DFT results

- HfZrTiNi2Pd2As4 (space group Pm): r2SCAN dNN(Ni–As) 2.35 angstrom, dNN(Pd–As) 2.51 angstrom, dNN(Ti–As) 2.56 angstrom, dNN(Hf–As) 2.74 angstrom, dNN(Zr–As) 2.75 angstrom
- Gd1 O6 Rb3 Sb2 (space group P-3m1, #164): r2SCAN electron mass m* in the basal (ab) plane 0.81 m₀, electron effective mass along c 1.5 m₀
- Br1 Cl2 Rb1 Zn1 (space group P2_1/m, #11): r²SCAN+rVV10 distance to the convex hull 32 meV atom⁻¹, cohesive energy per atom 2.99 eV atom⁻¹, mass per unit volume 3.28 g/cm^3
- La6AgIn2 (space group P-62m): r2SCAN incompressibility 36 GPa
- AgIn2Se4 (space group P-42m): r²SCAN+rVV10 average volume of silver atoms by Bader partitioning 23.1 Å³, average volume of indium atoms by Bader partitioning 20.6 Å³, average volume of selenium atoms by Bader partitioning 32.8 Å³
- Ca1 Mn1 N2 (space group Pnma, #62): r2SCAN C11 146 GPa, C12 44.5 GPa, C13 70.0 GPa, C22 207 GPa, C23 49.9 GPa, C33 165 GPa
- I1 Li1 Mn1 O6 (space group P312, #149): r2SCAN dNN(I–O) 1.89 angstrom, dNN(Mn–O) 1.90 angstrom, dNN(Li–O) 2.24 angstrom
- LiTl(SeO4)2 (space group C2/m): r2SCAN effective hole mass parallel to b 1.4 m₀, mh at 16° to [001] 4.6 m₀, effective mass of holes at 16° to the bc-plane normal 6.2 m₀
- Rh2 Ti3 V1 (space group P4/mmm, #123): r2SCAN dNN(Ti–Rh) 2.65 angstrom, dNN(Ti–V) 2.68 angstrom
- Au1 Bi2 La1 (space group P4/nmm, #129): r²SCAN+rVV10 CIE 1976 lightness 82, a* 0.00, b* value 2, C* 2
- Co2 Nb2 Ni1 (space group Immm, #71): r2SCAN AFM–PM transition temperature TN 201 K, mean-field ordering temperature 318 K, TCW 100 K, magnon energy bandwidth 404 meV, highest magnon speed 50 km s⁻¹, slowest magnon speed 40 km s⁻¹
- N8 Np1 Sr3 Th3 (space group R-3m, #166): r2SCAN computed energy gap 1.5 eV